Calculated properties

- amorphous InGaZnO4 with a low mass density of 4.75 g cm⁻³, H atom (neighbours In at 1.83 Å (which has 4 O), In at 2.16 Å (4 O), In at 2.21 Å (5 O); nearest O at 2.55 and 2.81 Å) at an O vacancy holding one H (charge +1; as H on metal; the missing O was bonded to 3 In; nearest metals In at 1.9 Å, In at 2.1 Å, In at 2.1 Å, Zn at 3.2 Å and Zn at 3.4 Å): LAK on r2SCAN geometries (remark: such values missed their lab check, which had only other elements; a learned potential made the glass) ²H quadrupole coupling C_Q (eQV_zz/h) 0.048 MHz, electric field gradient asymmetry parameter 0.67